First-principles data

| Formula | Symmetry | System | Theory | Remark | Result | expt. |
|---|---|---|---|---|---|---|
| (11-20)-oriented InBP$_{2}$ surface | R3m | slab thickness = 9.1 Å | PBEsol | - | VBM depth below vacuum 4.8 eV | - |
| ZrTiS6 | Pm | - | PET-MAD-S 1.6+D3(BJ) (machine-learned potential) | - | incompressibility 39 GPa | - |
| rock-salt InP | Fm-3m | Si substituting for P, 1 in 16 | RPBE | doubtful: it includes the strain energy of another functional's geometry | substitutional energy 1.0 eV | - |
| Sc$_{2}$InGaO$_{6}$ | P-3m1 | neutral Ga$_{i}$, 30 atoms per supercell | PBE | - | largest displacement magnitude among host-lattice atoms 1.132 Å | - |
| BiSbTe$_{3}$ | Pmc2$_{1}$ | neutral V$_{Bi}$ (site 2 of 2), 40-atom supercell, referenced to the pure elements | PBE+D3 | doubtful: it includes the strain energy of another functional's geometry | E$_{f}$ 1.5 eV | - |
| ZrPtSe$_{4}$ | - | 2D slab | PBE0@PBE | - | conduction band minimum below the vacuum level 4.1 eV | - |
| Hf$_{3}$Zr$_{2}$S$_{9}$Se | Cm | I$_{S}$ (site 4 of 9), 1 out of 18 | r²SCAN+D3(BJ)-ATM | doubtful: it includes the strain energy of another functional's geometry | substitutional energy 1.1 eV | - |
| CrMnP$_{2}$S$_{6}$ | C2 | - | rev-vdW-DF2 | - | avg. interlayer spacing 6.265 Å | - |
| TaSi4C5 | P3m1 | neutral Ta vacancy, 40-atom cell | PBEsol | - | average displacement of first-nearest-neighbor atoms away from the defect site 0.077 Å; largest displacement magnitude among host-lattice atoms 0.295 Å | - |
| (001)-oriented Al$_{2}$Cu surface | Immm | slab thickness = 4.1 Å | PBE | - | theoretical energy band gap 0.0 eV | bulk Al2Cu (Al2Cu type, I4/mcm): band gap 0 eV (a metal, no gap) |
| (010)-oriented In$_{2}$GaAl$_{3}$P$_{3}$As$_{3}$ surface | Cm | slab thickness = 18.2 Å | r²SCAN+D3(BJ) | - | conduction band minimum below the vacuum level 4.0 eV | - |
| WCrSi4 | C2/m | (100) surface, 11.5 Å film | r2SCAN | doubtful | work function 4.4 eV | - |
| Pt$_{5}$CdAs | P4/mmm | P$_{As}$, 1 out of 4 | PBE | - | substitutional energy -0.7 eV | - |
| In$_{5}$GaTe$_{4}$Se$_{2}$ | - | 2D slab | AM05 | - | conduction band minimum below the vacuum level 3.8 eV | - |
| (110)-oriented V$_{2}$CN surface | P4/mmm | slab thickness = 6.2 Å | r2SCAN | doubtful: it includes the strain energy of another functional's geometry | surface energy σ 1.4 J m-2 | - |
| ordered Al$_{0.25}$In$_{0.75}$N | P-43m | - | PBEsol | - | Vickers hardness (empirical model) 9.758 GPa; isotropic aggregate V$_{P}$ 6.121 km/s; polycrystalline shear wave velocity 3.201 km/s; θ$_{D}$ from the mean sound velocity 441.6 K | - |
| HgZnSeTe | P3m1 | - | PET-OMAD-S (machine-learned potential) | without LO-TO splitting | highest phonon wavenumber at q = 0 (without LO–TO splitting) 205 cm⁻¹ | - |
| Mo2ReS6 | Cm, #8 | - | PBE+D3(BJ) | - | N(E) within ~0.2 eV of E$_{F}$ 0.486 states/eV per atom | - |
| GaAlNAs | R3m | neutral V$_{Ga}$, 28 atoms per supercell | PBEsol | - | average displacement of first-nearest-neighbor atoms away from the defect site 0.494 Å; largest displacement magnitude among host-lattice atoms 0.502 Å | - |
| (11-20)-oriented TaVN$_{2}$ surface | P-6m2 | slab thickness = 5.7 Å | PBEsol | doubtful: it includes the strain energy of another functional's geometry | surface energy σ 3.4 J m-2 | - |
| ordered Mg$_{2}$Si$_{0.25}$Ge$_{0.75}$ | Pm-3m | - | LDA | doubtful: the gap is so narrow that the bands may be inverted | directionally averaged hole effective mass (harmonic mean) 0.179 m0 | - |
| nickel monoaluminide | R-3m | - | PBE | - | N(E) within ~0.4 eV of E$_{F}$ 0.498 states/eV per atom | - |
| HfTiN2 | Pmmn | Zr substituting for Ti, 1 in 8 | r2SCAN | - | N(E) within ~0.4 eV of E$_{F}$ 0.319 states/eV per atom | - |
| (110)-oriented L21 ScCu$_{2}$In surface | - | slab thickness = 9.1 Å | r2SCAN | - | N(E) within ~0.2 eV of E$_{F}$ 0.556 states/eV per atom | - |
| TiHfTaNbO$_{8}$ | P-1 | - | PBE | - | net spin moment 0.2 μB/atom | - |
| TiPdSi$_{2}$ | Pmc2$_{1}$ | - | PBEsol | - | ΔH$_{f}$ -0.6 eV atom⁻¹ | - |
| sodium yttrium sulfide | R-3m | Cd$_{Na}$, 1 out of 7 | PET-MAD-S 1.6 (machine-learned potential) | - | substitutional energy 2.2 eV | - |
| cubic Laves phase YIr$_{2}$ | - | Co$_{Ir}$, 1 out of 16 | PBEsol | - | N(E) within ~0.4 eV of E$_{F}$ 0.770 states/eV per atom | - |
| (010)-oriented Ge$_{2}$SiN$_{4}$ surface | P2$_{1}$/m | slab thickness = 6.0 Å | LDA | - | conduction band minimum below the vacuum level 5.1 eV | - |
| TaWMo$_{2}$Si$_{8}$ | Pmmm | neutral Ta$_{Si}$ (next to 4 Mo, 5 Si and 1 Ta), 24 atoms per supercell | PBEsol | - | N(E) within ~0.4 eV of E$_{F}$ 0.251 states/eV per atom | - |
| (11-20)-oriented KMgNiO$_{6}$I surface | P312 | slab thickness = 10.4 Å | HSE06 | - | net spin moment 0.1 μB/atom | - |
| (010)-oriented lead zirconate titanate 50/50 surface | Amm2 | slab thickness = 16.1 Å | LDA | - | VBM depth below vacuum 5.7 eV | - |